optPBE-vdW gives a (0 0 1)-oriented Ta6Mo surface (space group #139) (11.5 Å film) a density of states within about 0.2 eV of the Fermi energy of 0.998 states/eV per atom.